clean (110) surface of molybdenum, reaction Mo(PhEt)2 → C16H19Mo* + H* (by C-H scission; Mo(PhEt)2 = bis(ethylbenzene)molybdenum) at a full inhibitor layer of butanethiol (bound by BuSH → C4H9S* + ½ H2; 5.9 per nm²), less one molecule per cell,, 1.54 nm² supercell, gas pressure 10 Pa | transition-state theory on rev-vdW-DF2//r2SCAN+rVV10 (remark: not checked against measurements; a structure isn't fully relaxed; an unconfirmed saddle; with estimated vibrations) | log10 γ (γ = reaction probability per collision) at 250 °C -17.5
non-crystalline In–Ga–Zn oxide with [In]:[Ga]:[Zn] = 2:1:1, In atom (neighbours O at 2.03, 2.04 and 2.09 Å; H at 1.75 Å; nearest metal Zn at 3.21 Å; 1.75 Å from the defect) at interstitial H (charge -1; as H on metal; nearest metals In at 1.7 Å, In at 2.1 Å, Zn at 2.5 Å, In at 3.2 Å and In at 3.4 Å) | HSE06 ΔSCF on r2SCAN geometries (remark: not checked against measurements; a learned potential made the glass; usually not the lowest form at this charge; includes a lasting rearrangement of the glass; without the cell's charged background, about 0.2 eV higher per unit of positive charge) | In 3d binding energy relative to the average for indium in the defect-free film 0.15 eV
clean (0001) surface of ruthenium, reaction HfCp2Me2 → C12H15Hf* + H* (by C-H scission; HfCp2Me2 = bis(cyclopentadienyl)dimethylhafnium) at a full inhibitor layer of pyridine (bound by pyridine → pyridine*; 2.5 per nm²), less one molecule per cell,, 1.57 nm² surface unit cell | optB88-vdW//r2SCAN+rVV10 (remark: not checked against measurements) | ΔE‡ relative to the separated reactants -0.88 eV | activation barrier from the adsorbed state 0.41 eV | change in transition-state energy on inhibition, inhibited minus uninhibited, most favourable site on each surface 0.09 eV | adsorbed-product state energy with respect to the isolated reactants -1.76 eV
Co on Pt's site in free-standing monolayer 1T-PtS2 | dielectric-dependent range-separated hybrid r2SCAN (remark: a charge is only barely stable; such values missed their lab check) | E(+/0) - E_VBM 0.06 eV | donor ionization energy (+/0) 3.10 eV | Fermi-level position of the +1/0 charge-state transition, with the vacuum level as zero -7.20 eV